First-principles data

## rhombohedral BaTiO3, substitutional lithium on the titanium site (LiTi)
DFT (r2SCAN) results
remark: this charge state isn't settled
shortest Li–O bond length, q = 0: 1.89 Å
off-center distance of the Li dopant, charge state 0: 0.54 Å
shortest Li–O bond length, q = -3: 2.14 Å
off-center distance of the Li dopant, charge state -3: 0.17 Å